Simulation summary

Crystal; Symmetry; Case; Theory; Remark; Nb-N bond length (most elongated bond of this type) under a tensile strain of 0% [angstrom]; Nb-N bond length (most elongated bond of this type) under a tensile strain of 1% [angstrom]; Nb-N bond length (most elongated bond of this type) under a tensile strain of 2.5% [angstrom]; Nb-N bond length (most elongated bond of this type) under a tensile strain of 5% [angstrom]; Nb-N bond length (most elongated bond of this type) under a tensile strain of 6.2% [angstrom]; Nb-N bond length (most elongated bond of this type) under a tensile strain of 7.5% [angstrom]
NbN; Fm-3m, No. 225; in tension along [221], other stresses relaxed; r2SCAN; in r2SCAN the structure is unstable, or nearly so, even before it's strained; 2.206; 2.208; 2.213; 2.223; 2.229; 2.235